According to DFT-r2SCAN, Zr3Pt4Sb4 (I-42m) has a theoretical band gap of 1.21 eV.
At the DFT-HSE06 level, KInAs (#12) shows a theoretical band gap of 0.91 eV.
According to r2SCAN+U, Ca8Mn6Ti2O23 (#25) has a theoretical band gap of 0.00 eV.
According to DFT-HSE06, KCuZnF6 (#74) has a theoretical band gap of 2.71 eV.